First-principles data

β-silicon nitride, pair made of carbon at the silicon position and a vacancy on the nitrogen sublattice, charge -1, on the N site with 3 Si at 1.73 to 1.74 Å, atom: Si with 3 N at 1.78 to 1.79 Å and 1 Si at 2.48 Å, 1.5 Å from the defect by r2SCAN (remark: the vacancy's electrons may be shared out unevenly) -> Bader charge of Si (ground state) 2.21 e, change in the Bader charge of Si (from the perfect crystal) -0.87 e
4H-silicon carbide, pair made of fluorine at an interstitial site and fluorine at an interstitial site, 4H polytype, charge 0, atom: Si with 2 F at 1.67 to 1.86 Å and 3 C at 1.86 to 1.91 Å, 1.7 Å from the defect by r2SCAN -> Bader charge of Si (ground state) 2.85 e, change in the Bader charge of Si (from the perfect crystal) 0.12 e
Si(100)-p(2×2) (clean, buckled dimers), surface Si atom (bonded to 3 Si, and to C of the adsorbate; 0.3 Å below the adsorbate-free surface's top heavy atom; one of 2 alike) beside reacted Pt(MeCp)Me3 (split into C8H13Pt (on Si) and CH3 (on Si)), coverage 0.85 per nm² by r2SCAN on r2SCAN+rVV10 geometries (remark: other products may be lower) -> Bader charge of Si (ground state) 0.83 e, Bader charge of Si (with the core hole, counting its charge) -0.66 e, range of the initial-state Si 2p3/2 shifts over the like atoms (highest less lowest) 0.23 eV
amorphous SiO2 after drying, with 1.4 free OH/nm² and exposed, strained Si centers, Si atom (in C3H9Si; bonded to 3 C, and to O of the surface) of the adsorbed product of the step O-H* + SiMe3(NMe2) → O-SiMe3* + HNMe2, coverage 0.69 per nm² by r2SCAN on r2SCAN+rVV10 geometries (remark: one small patch, and a learned potential made the glass; the surface is metastable, as it has a lower form; the product may have lower forms) -> Bader charge of Si (ground state) 2.91 e, Bader charge of Si (with the core hole, counting its charge) 2.19 e, adsorbate's gain of Bader electrons with the core hole (which overstates the charge transfer) 0.18